With r2SCAN-D4//ωB97X-D3(BJ), we obtain for the gas-phase dissociation La(vinyl)Cl2 → La(vinyl)Cl + Cl (remark: not checked against measurements) a bond dissociation energy at 0 K of 5.32 eV.

With r2SCAN+rVV10, we obtain for rutile TiO2 with 6 Sn for Ti in 8 formula units (one quasi-random cell, stress-free, space group Cm) (remark: not checked against measurements) an oxygen character of the valence-band-edge states of 1, a normalized projection of the CBM onto Ti atoms of 0.53, a normalized projection of the CBM onto Sn atoms of 0.24 and a normalized projection of the CBM onto O atoms of 0.23.